formula  symmetry  system  functional  remark  ΔE<sub>f</sub> [eV/atom]
Ti4Ru2NiPtBi4  I-4  -  revTPSS  doubtful: it includes the strain energy of another functional's geometry  -0.31
La<sub>6</sub>As<sub>2</sub>S  C2/m  -  SevenNet-l3i5 (machine-learned potential)  doubtful: it relaxed to a cell whose proportions differ from the given one's by over 8%  -1.13
AgCd<sub>2</sub>GaO<sub>4</sub>  Aem2  -  SCAN+rVV10  doubtful: it includes the strain energy of another functional's geometry  -1.25
RuPtNi<sub>2</sub>Al<sub>4</sub>  P4mm  -  optB86b-vdW  doubtful: it includes the strain energy of another functional's geometry  -0.74
Y2NbVO8  I-4m2  -  LAK  doubtful: it includes the strain energy of another functional's geometry  -3.34
Mn3WFe2B4  Amm2  -  SevenNet-l3i5 (machine-learned potential)  -  -0.38
Hf<sub>2</sub>NiSi<sub>2</sub>  C2/m  -  SevenNet-0 (machine-learned potential)  -  -0.90
WMoSTe<sub>3</sub>  P2<sub>1</sub>/m  two-dimensional (2D) nanosheet, 1 layer thick  rev-vdW-DF2  -  -0.26